DFT results

With r2SCAN, we obtain for Zr$_2$SiC (space group P6$_3$/mmc, no. 194) (+1% (0001) biaxial strain) a mean density of states in a window of roughly ±0.2 eV centred on E$_F$ of 0.381 states/eV per atom, an E$_{strained}$ − E$_{unstrained}$ of 2.854 meV atom⁻¹ and an average in-plane normal stress (+ tensile, − compressive) of 2.643 GPa.